Simulation summary

At the PBEsol level, SnSi5 in P-3m1 (on the lattice of GeSi5) (remark: without LO-TO splitting) shows a highest zone-center phonon of 519 cm-1.

According to r2SCAN, Mg2SnSiO6 in R3 has an elastic constant C33 of 279.4 GPa, an elastic constant C44 of 85.60 GPa, a Poisson's ratio (Hill average) of 0.256, a longitudinal speed of sound in a polycrystal of 8.029 km/s, a transverse speed of sound in a polycrystal of 4.601 km/s and an elastic Debye temperature of 707.7 K.

At the PBE level, SiO2 in P6222 (+3% biaxial strain in the (0001) plane) (remark: doubtful) shows an energy relative to the unstrained cell of 11.06 meV/atom.

At the HSE06 level, orthorhombic perovskite BaO3Ti (+4.5% uniaxial strain along [100], other dimensions held) shows a computed band gap of 3.68 eV. When unstrained BaO3Ti (perovskite, P4mm) is measured, the band gap is 3.3 eV (approximate).